DFT results

crystal & symmetry & functional & remark & energy of mixing ΔE_mix (reference states: Li₂CdSiSe₂Te₂ and Li₂CdSiS₂Te₂, both in space group Fmm2) [meV per atom] \\
\hline
CdLi₂SiSeSTe₂ & #8 & HISS & doubtful: it includes the strain energy of another functional's geometry & -1.330 \\